DFT results

We ran LAK on tetragonal AgPt in P4/mmm (remark: doubtful: the cell and its end members may not have kept one structure) and found that its ΔH_mix from the Fm-3m end members Pt and Ag is -20.95 meV/atom.